Relaxed structures from a DFT study of the reaction Ga(CH3)3(g) → Ga(CH3)2* + CH3* (dissociative adsorption; Ga(CH3)2 goes to the As atom and CH3 to the In atom) at a threefold atom at the trench's edge and the dimer atom that it bears (bare In and bare As) on clean InAs(001)-β2(2×4)

They can include metastable forms and reference structures, such as a clean host or a free molecule. Learned potentials proposed many of the starting structures, and made any amorphous part.

A slab (As56C3GaH33In44), relaxed in r2SCAN+rVV10 with the first 56 atoms held:
137
Lattice="17.2042 0 0 0 17.2042 0 0 0 27.5" pbc="T T F"
H 0.987 0 6
H 3.314 0 6
H 7.615 0 6
H 9.589 0 6
H 11.916 0 6
H 16.217 0 6
H 3.314 4.301 6
H 5.288 4.301 6
H 7.615 4.301 6
H 11.916 4.301 6
H 13.89 4.301 6
H 16.217 4.301 6
H 0.987 8.602 6
H 3.314 8.602 6
H 7.615 8.602 6
H 9.589 8.602 6
H 11.916 8.602 6
H 16.217 8.602 6
H 3.314 12.903 6
H 5.288 12.903 6
H 7.615 12.903 6
H 11.916 12.903 6
H 13.89 12.903 6
H 16.217 12.903 6
As 2.15 0 6.994
As 6.452 0 6.994
As 10.753 0 6.994
As 15.054 0 6.994
As 2.15 4.301 6.994
As 6.452 4.301 6.994
As 10.753 4.301 6.994
As 15.054 4.301 6.994
As 2.15 8.602 6.994
As 6.452 8.602 6.994
As 10.753 8.602 6.994
As 15.054 8.602 6.994
As 2.15 12.903 6.994
As 6.452 12.903 6.994
As 10.753 12.903 6.994
As 15.054 12.903 6.994
In 2.15 2.15 8.514
In 6.452 2.15 8.514
In 10.753 2.15 8.514
In 15.054 2.15 8.514
In 2.15 6.452 8.514
In 6.452 6.452 8.514
In 10.753 6.452 8.514
In 15.054 6.452 8.514
In 2.15 10.753 8.514
In 6.452 10.753 8.514
In 10.753 10.753 8.514
In 15.054 10.753 8.514
In 2.15 15.054 8.514
In 6.452 15.054 8.514
In 10.753 15.054 8.514
In 15.054 15.054 8.514
As 12.896 2.103 9.969
As 4.324 2.173 10.023
As 8.621 2.246 10.019
As 0.049 2.254 9.964
As 8.622 6.344 10.024
As 4.325 6.424 10.029
As 12.896 10.711 9.968
As 4.324 10.787 10.023
As 0.048 10.858 9.963
As 8.621 10.853 10.022
As 4.327 15.029 10.031
As 8.621 14.952 10.027
As 12.969 6.442 10.139
As 17.192 6.413 10.128
As 12.969 15.047 10.139
As 17.193 15.019 10.128
In 8.695 -0.001 11.374
In 8.696 8.597 11.36
In 4.389 0.002 11.471
In 16.983 0.126 11.475
In 4.377 8.609 11.456
In 16.979 8.727 11.468
In 13.324 0.073 11.566
In 13.17 4.172 11.595
In 4.429 4.294 11.625
In 13.331 8.677 11.556
In 13.163 12.78 11.599
In 4.433 12.905 11.633
In 17.138 4.227 11.701
In 8.669 4.29 11.7
In 17.136 12.834 11.697
In 8.671 12.899 11.705
As 2.098 0.016 12.845
As 10.945 0.004 12.815
As 2.091 8.616 12.837
As 6.56 8.61 12.842
As 10.951 8.602 12.8
As 6.568 0.021 12.867
As 2.253 4.296 13.207
As 10.882 4.258 13.208
As 2.251 12.909 13.204
As 10.881 12.885 13.216
As 15.178 0.912 13.262
As 15.122 3.413 13.254
As 6.527 4.282 13.312
As 15.177 9.516 13.258
As 15.121 12.017 13.251
As 6.532 12.902 13.327
In 2.901 1.99 14.349
In 2.874 6.618 14.319
In 10.25 6.578 14.286
In 2.888 10.598 14.33
In 10.199 10.579 14.328
In 2.896 15.225 14.323
In 10.199 15.204 14.31
In 10.196 1.969 14.368
In 6.484 6.672 14.61
In 6.558 1.912 14.705
In 6.545 10.508 14.656
In 6.551 15.299 14.651
As 8.608 7.377 16.119
As 4.44 7.364 16.24
As 4.453 9.846 16.245
As 8.65 15.921 16.25
As 4.459 15.958 16.246
As 4.459 1.239 16.272
As 8.647 1.197 16.291
As 8.642 9.845 16.263
H 7.447 4.213 16.406
H 10.563 4.424 16.748
C 7.234 4.503 17.441
H 6.275 5.025 17.471
C 10.54 4.876 17.745
H 11.312 5.647 17.795
H 7.135 3.579 18.02
Ga 8.738 5.585 18.17
H 10.81 4.091 18.459
C 8.437 6.735 19.735
H 7.489 7.27 19.657
H 9.237 7.467 19.86
H 8.399 6.125 20.642

A slab (As56C3GaH33In44), relaxed in r2SCAN+rVV10 with the first 56 atoms held:
137
Lattice="17.2042 0 0 0 17.2042 0 0 0 27.5" pbc="T T F"
H 0.987 0 6
H 3.314 0 6
H 7.615 0 6
H 9.589 0 6
H 11.916 0 6
H 16.217 0 6
H 3.314 4.301 6
H 5.288 4.301 6
H 7.615 4.301 6
H 11.916 4.301 6
H 13.89 4.301 6
H 16.217 4.301 6
H 0.987 8.602 6
H 3.314 8.602 6
H 7.615 8.602 6
H 9.589 8.602 6
H 11.916 8.602 6
H 16.217 8.602 6
H 3.314 12.903 6
H 5.288 12.903 6
H 7.615 12.903 6
H 11.916 12.903 6
H 13.89 12.903 6
H 16.217 12.903 6
As 2.15 0 6.994
As 6.452 0 6.994
As 10.753 0 6.994
As 15.054 0 6.994
As 2.15 4.301 6.994
As 6.452 4.301 6.994
As 10.753 4.301 6.994
As 15.054 4.301 6.994
As 2.15 8.602 6.994
As 6.452 8.602 6.994
As 10.753 8.602 6.994
As 15.054 8.602 6.994
As 2.15 12.903 6.994
As 6.452 12.903 6.994
As 10.753 12.903 6.994
As 15.054 12.903 6.994
In 2.15 2.15 8.514
In 6.452 2.15 8.514
In 10.753 2.15 8.514
In 15.054 2.15 8.514
In 2.15 6.452 8.514
In 6.452 6.452 8.514
In 10.753 6.452 8.514
In 15.054 6.452 8.514
In 2.15 10.753 8.514
In 6.452 10.753 8.514
In 10.753 10.753 8.514
In 15.054 10.753 8.514
In 2.15 15.054 8.514
In 6.452 15.054 8.514
In 10.753 15.054 8.514
In 15.054 15.054 8.514
As 12.896 2.11 9.969
As 4.325 2.175 10.026
As 0.048 2.253 9.964
As 8.619 2.254 10.017
As 8.619 6.343 10.019
As 4.327 6.422 10.031
As 12.898 10.713 9.968
As 4.326 10.777 10.028
As 0.049 10.856 9.964
As 8.619 10.852 10.019
As 4.326 15.023 10.03
As 8.621 14.951 10.024
As 12.97 6.445 10.142
As 17.192 6.415 10.129
As 12.971 15.049 10.137
As 17.192 15.018 10.13
In 8.7 0.003 11.359
In 8.707 8.594 11.353
In 16.976 0.126 11.474
In 4.39 8.601 11.467
In 16.977 8.727 11.471
In 4.383 17.202 11.465
In 13.326 0.077 11.561
In 13.139 4.175 11.609
In 4.427 4.295 11.632
In 13.326 8.682 11.563
In 13.169 12.784 11.594
In 4.435 12.899 11.634
In 17.128 4.229 11.697
In 8.684 4.298 11.699
In 17.136 12.831 11.699
In 8.677 12.899 11.7
As 2.094 0.006 12.841
As 10.946 0.006 12.803
As 2.095 8.614 12.836
As 10.941 8.626 12.777
As 6.582 8.608 12.852
As 6.569 17.201 12.851
As 2.246 4.291 13.204
As 10.862 4.289 13.205
As 2.254 12.898 13.207
As 10.89 12.905 13.208
As 15.174 0.918 13.264
As 15.113 3.421 13.252
As 6.539 4.271 13.315
As 15.178 9.515 13.263
As 15.121 12.018 13.253
As 6.538 12.895 13.324
In 2.899 1.984 14.336
In 10.209 1.986 14.334
In 2.877 6.613 14.31
In 2.901 10.588 14.335
In 10.212 10.6 14.313
In 2.896 15.216 14.317
In 10.197 15.217 14.304
In 10.423 6.642 14.384
In 6.505 6.658 14.6
In 6.553 15.288 14.649
In 6.562 1.889 14.671
In 6.56 10.508 14.665
H 12.828 6.274 14.927
H 12.748 7.858 15.722
C 12.476 6.806 15.819
As 4.454 7.342 16.226
As 8.595 7.4 16.165
As 4.468 9.826 16.248
As 8.648 15.941 16.244
As 4.46 15.953 16.24
As 4.463 1.232 16.253
As 8.658 1.219 16.263
As 8.665 9.872 16.257
H 13.106 6.376 16.61
H 9.857 4.234 16.673
Ga 10.881 6.533 17.237
H 11.417 4.044 17.478
C 10.489 4.621 17.475
H 11.346 8.886 18.126
H 9.971 4.444 18.419
C 11.256 7.899 18.582
H 12.195 7.668 19.091
H 10.459 7.936 19.324
